Simulation summary

## substitutional Sc at the Mo site 2.4 Å below the Si-terminated Mo3Si(110) surface
r2SCAN+rVV10 on rescaled rev-vdW-DF2 geometries results
remark: the same calculation in rev-vdW-DF2 missed its lab check on pure metals
substitution energy of Sc for Mo relative to bulk Sc and bulk Mo: 0.33 eV
energy change on moving the impurity to this site from an equivalent site 4.1 Å below the surface: 0.32 eV